Computed values

r2SCAN run on ScMgCBr (space group P6_3mc, No. 186) finished: formation energy from the elements = -0.92 eV/atom
r2SCAN+rVV10 run on KSbO3 (space group R-3) finished: formation energy from the elements = -1.83 eV/atom
r2SCAN run on Ac2MoO6 (space group I4_1/acd, No. 142) finished: formation energy from the elements = -3.17 eV/atom
r2SCAN run on InNbWN4 (space group P3m1) finished: formation energy from the elements = -0.54 eV/atom